Simulation summary

Within r²SCAN, tetragonal zinc orthotitanate (Zn2TiO4) [No. 122] is found to have a modulus of rigidity of 33 GPa and a tensile modulus of 92 GPa.
monoclinic BaBi4O9 [No. 13] was studied in r²SCAN, where its modulus of rigidity equals 27 GPa and its tensile modulus equals 74 GPa.
monoclinic Nb2BeSi [No. 11] was studied in r²SCAN, where its modulus of rigidity equals 128 GPa and its tensile modulus equals 313 GPa.
Within r2SCAN+rVV10, rhombohedral KScTe2 [No. 166] is found to have a modulus of rigidity of 22 GPa and a tensile modulus of 55 GPa.
Within r2SCAN+rVV10, rhombohedral Ho4In3 [No. 148] is found to have a modulus of rigidity of 28 GPa and a tensile modulus of 72 GPa.
Within r²SCAN, TiCuAl2 [P4/mmm] is found to have a modulus of rigidity of 83 GPa and a tensile modulus of 205 GPa.
Within r2SCAN+rVV10, cubic ordered Mg0.75Cd0.25Te [No. 215] is found to have a modulus of rigidity of 13 GPa and a tensile modulus of 36 GPa.
Within r²SCAN, tetragonal Nb3Al2 [No. 127] is found to have a modulus of rigidity of 104 GPa and a tensile modulus of 258 GPa.